strontium calcium oxide (SrCaO2) (R-3m, #166), neutral Ca monovacancy (VCa), Ca-rich; r2SCAN (remark: ends as Sr on Ca's site beside a vacancy of Sr); change in net magnetisation 1.9 Bohr magnetons
niobium vanadium phosphide (NbVP) (Pnma, #62), neutral Nb monovacancy (v_Nb), Nb-rich; r2SCAN (remark: ends as V on Nb's site beside a vacancy of V); change in net magnetisation 0.0 Bohr magnetons
chalcopyrite CuAlSe2 (I-42d), neutral Al vacancy, Al-rich; r2SCAN (remark: ends as Cu on Al's site beside a vacancy of Cu); change in net magnetisation 1.1 Bohr magnetons
intermetallic Zr2Zn (I4/mmm, #139), neutral Zr monovacancy (VZr), Zr-rich; r2SCAN (remark: ends as Zn on Zr's site beside a vacancy of Zn); change in net magnetisation 0.0 Bohr magnetons